{"compound": "gaseous HfCp2(OEt)2", "method": "PBE0-D3(BJ)", "r_min(Hf–C), centre to ligand [Å]": 2.522, "r_max(Hf–C), central atom to ligand [Å]": 2.547, "Hf-L bond length (L bound through O) [Å]": 1.952, "intrinsic atomic orbital partial charge on the central hafnium [e]": 1.43, "net Bader charge on the Hf center [e]": 2.43}
{"compound": "gaseous HfCp2H⁺", "system": "singlet, cation of: bis(cyclopentadienyl)hydridohafnium", "method": "ωB97X-D3(BJ)", "min. Hf-C distance (centre to ligand) [Å]": 2.434, "longest center-to-ligand Hf–C distance [Å]": 2.455, "centre-to-ligand Hf–H distance [Å]": 1.822, "angle at Hf between the Cp ring centers [deg]": 140, "Cnt–Hf–H angle (Cnt = cyclopentadienyl centroid) [deg]": 104}
{"compound": "gaseous HfCpCl3", "system": "name: trichloro(cyclopentadienyl)hafnium", "method": "ωB97X-D3(BJ)", "min. Hf-C distance (centre to ligand) [Å]": 2.471, "longest center-to-ligand Hf–C distance [Å]": 2.482, "centre-to-ligand Hf–Cl distance [Å]": 2.349, "smallest Cl–Hf–Cl bond angle [deg]": 105, "largest chlorine–hafnium–chlorine bond angle [deg]": 106, "smallest Cl–Hf–Cp bond angle [deg]": 113}
{"compound": "gaseous HfCpH3", "method": "PBE0-D3(BJ)", "r_min(Hf–C), centre to ligand [Å]": 2.464, "r_max(Hf–C), central atom to ligand [Å]": 2.475, "Hf-L bond length (L bound through H) [Å]": 1.850, "intrinsic atomic orbital partial charge on the central hafnium [e]": 1.24, "net Bader charge on the Hf center [e]": 2.20}
{"compound": "gaseous HfCp2Me", "system": "name: bis(cyclopentadienyl)(methyl)hafnium", "method": "ωB97X-D3(BJ)", "min. Hf-C distance (centre to ligand) [Å]": 2.267, "longest center-to-ligand Hf–C distance [Å]": 2.516, "C–Hf–Cg angle (Cg = Cp ring centroid) [deg]": 111, "angle at Hf between the Cp ring centers [deg]": 138}